DFT (PBEsol) gives monoclinic Fe10Si in C2/m (ferromagnetic (010) planes stacked antiferromagnetically) a magnetic moment per atom of 0.00 μB/atom.
DFT (r2SCAN) gives rhombohedral GaIn3BSb5 in R3m (uniaxially strained by -2% along [0001]) a mean lateral strain ε_lat of 0.526 %.
PET-MAD-S 1.6 (machine-learned potential) predicts that tetragonal RbCsF4 in I41/amd has a polycrystalline shear wave velocity of 1.555 km s⁻¹ and a Debye temperature from elastic wave velocities of 188.0 K.
HSEsol gives tetragonal MoNb7 in I4/mmm a volume of 17.1 Å³ per atom.
hybrid DFT (HSE06) gives MgGaSiN3 in Cc (+2% biaxial strain in the (001) plane) a CBM effective mass of 0.31 m_e.
PBEsol+D3 gives BaZn2 in C2/c (remark: doubtful: it includes the strain energy of another functional's geometry) an E_form of -0.12 eV atom⁻¹.
In experiments on TiFe2Al (phase not stated), the saturation moment per atom is 0.0275 μB (4.2 K). hybrid DFT (HSE06) gives TiFe2Al in P4/mmm a magnetic moment per atom of 0.02 μB/atom.
rev-vdW-DF2 gives trigonal HfSn2SSe5 in P3m1 a harmonic mean of the directional hole effective masses of 0.703 m_e.
PET-MAD-S 1.6 (machine-learned potential) predicts that cubic Na4HF3 in Pm-3m has a volume of 12.3 Å³ per atom.
rev-vdW-DF2 predicts that triclinic PdZrHfS6 in P1 (under biaxial strain of +2% in the (010) plane, other dimensions fixed) has a CBM effective mass of 0.43 m_e.
DFT (PBEsol) gives tetragonal Gd2O2Te in I4/mmm a maximum spin magnetic moment on a single atom of 6.764 μ_B.
SG4 predicts that orthorhombic SnGaLaCa in Amm2 has a DOS near EF (about ±0.2 eV) of 0.560 states/eV per atom and an avg. Fermi velocity vF of 3.056 10⁵ m/s.
DFT (r2SCAN) gives tetragonal Pt9FeW2 in P4/mmm a polycrystalline shear wave velocity of 2.133 km s⁻¹ and a Debye temperature from elastic wave velocities of 288.6 K.
DFT (r2SCAN) predicts that rhombohedral InB4N2As3 in R3m has a ρ of 5.425 g cm⁻³, a ⟨dNN⟩ of 1.873 Å, a unit-cell parameter a of 3.002 Å, a c-axis length of 48.34 Å and an average distance from the B site to its first coordination shell of 1.898 Å.
r2SCAN+rVV10 predicts that C10H6In2F4N4 in C2/m has a calculated electronic band gap of 3.59 eV.
DFT (r2SCAN) predicts that rhombohedral GaTlF6 in R-3 (under biaxial strain of +3% in the (0001) plane, other dimensions fixed) has a ΔE vs. the undeformed cell of 1.684 meV/atom and an avg. in-plane stress (+ = tension) of 1.304 GPa.